1. ScIn2AlN4 (I-4, no. 82): PBEsol (remark: without LO-TO splitting) top zone-centre optical mode 650 1/cm
2. wolframite-type GaNbO4: PBEsol (remark: without LO-TO splitting) top zone-centre optical mode 806 1/cm
3. InGaSTe (P-3m1), -1.5% biaxial strain in the (0001) plane, other dimensions held: rVV10 (remark: without LO-TO splitting) top zone-centre optical mode 259 1/cm
4. Li2AgBiCl6 (R3): r2SCAN (remark: without LO-TO splitting) top zone-centre optical mode 264 1/cm
5. Sr2PtO4 (Imma, no. 74): r2SCAN (remark: without LO-TO splitting) top zone-centre optical mode 614 1/cm
6. CaSn2Sb (P4/mmm, no. 123), (001) biaxial strain, ε = -3%: HSE06 (remark: without LO-TO splitting) top zone-centre optical mode 204 1/cm
7. ordered Mg0.75Hg0.25Te (Pm, no. 6), lattice fixed to that of Cd3HgTe4: SevenNet-l3i5 (machine-learned potential) (remark: without LO-TO splitting) top zone-centre optical mode 212 1/cm
8. Ta3C2 (R-3c, no. 167): PET-OMAD-S (machine-learned potential) (remark: without LO-TO splitting) top zone-centre optical mode 743 1/cm
9. HfZrZnIn (I4/mmm, no. 139), under an applied pressure of 15 GPa: PET-MAD-S 1.6 (machine-learned potential) (remark: without LO-TO splitting) top zone-centre optical mode 247 1/cm
10. SrGe2Bi (P4/mmm, no. 123): r2SCAN (remark: without LO-TO splitting) top zone-centre optical mode 159 1/cm
11. alpha-PbO2-type GeO2 (Pbcn), -1.5% biaxial strain in the (001) plane: r2SCAN (remark: without LO-TO splitting) top zone-centre optical mode 851 1/cm; vs lab value: unstrained GeO2 (rutile, P42/mnm): highest zone-centre phonon = 870 cm⁻¹ (B2g Raman)
12. GaAlN2 (P4/nmm), at 2 GPa: PBEsol (remark: without LO-TO splitting) top zone-centre optical mode 720 1/cm
13. Si2Te3 (R-3m, no. 166), lattice fixed to that of Ge2Te3: r2SCAN+rVV10 (remark: without LO-TO splitting) top zone-centre optical mode 318 1/cm
14. ZrSi4C5 (I-4, no. 82), lattice fixed to that of TiSi4C5: PBEsol (remark: without LO-TO splitting) top zone-centre optical mode 846 1/cm
15. Pd4Au (C2/m, no. 12): HSE06 (remark: without LO-TO splitting) top zone-centre optical mode 210 1/cm
16. La2AgCu (Amm2, no. 38): PET-OMat-S (machine-learned potential) (remark: without LO-TO splitting) top zone-centre optical mode 126 1/cm